HSE06 run on Mg3Zn3S4Te2 (P3m1), Br substituting for S (site 2 of 4), 1 in 12 (remark: doubtful: it includes the strain energy of another functional's geometry) finished: substitution energy = 1.35 eV
r2SCAN+D3(BJ) run on AlAuS2 (Ibam, #72) finished: lattice constant a = 6.343 Å, lattice constant b = 8.955 Å, lattice constant c = 5.979 Å
HSE06 run on Al4Ag6Ni5Cu (Fmm2, #42) finished: density of states within about 0.4 eV of the Fermi level = 0.325 states/eV per atom, energy of mixing from Cu3Ag3Al2 and Ni3Ag3Al2 in the Pmm2 structure = -8.256 meV/atom
r2SCAN+rVV10 run on AlRuMnTi (F-43m, #216), Co_{Mn} center, 1-in-8 replacement (remark: doubtful) finished: density of states within about 0.4 eV of the Fermi level = 0.676 states/eV per atom, spin polarisation near the Fermi level = -44.53 %, net spin moment of the cell = 16.41 μB, largest spin moment on one atom = 3.332 μB
mBEEF run on Tl2HgSnTe4 (I-42m) finished: calculated band gap = 0.53 eV
PBEsol run on NiPd3PtFe5 (P4mm, #99), (110)-oriented surface, 7.5 Å slab finished: net moment = 1.69 μB/atom
r2SCAN+rVV10 run on WMnGa2O8 (Cmmm, #65), O_{i}^0 center, 24-site supercell finished: net spin moment of the cell = 6 μB, largest spin moment on one atom = 2.593 μB
LDA run on Sn3ScMg2 (Cmmm, #65), (100)-oriented surface, 6.7 Å slab (remark: doubtful) finished: density of states within about 0.2 eV of the Fermi level = 0.658 states/eV per atom
PBEsol run on GaScY2N4 (C2/m, #12) finished: transverse speed of sound in a polycrystal = 3.958 km/s, elastic Debye temperature = 567.9 K
HSE06 run on Al5Rh4Ru (P4/mmm, #123), Ag_{Ru} center, 1-in-4 replacement finished: density of states within about 0.4 eV of the Fermi level = 0.161 states/eV per atom
rVV10 run on AsSBr (P21/m, #11), 2D sheet, 1L finished: energy of formation = -0.40 eV/atom
HSE06 run on Al4PAs3 (I-42m, #121), Sb_{P} center, 1-in-5 replacement finished: substitution energy = 1.15 eV
r2SCAN run on Mg4CaSrO6 (C2/m, #12) finished: bulk modulus = 127 GPa
HSE06 run on Ru2LaGeN (Cmcm, #63), (100)-oriented surface, 7.9 Å slab finished: density of states within about 0.2 eV of the Fermi level = 0.485 states/eV per atom
PET-OMat-S (machine-learned potential) run on CuGe (P63/mmc, #194), V_{Cu}^0 center, Ge-rich limit, 32-atom supercell finished: defect formation energy = 0.74 eV
HSE12s run on Sc6Te3SeS2 (C2/m, #12), (010)-oriented surface, 17.4 Å slab finished: density of states within about 0.2 eV of the Fermi level = 0.481 states/eV per atom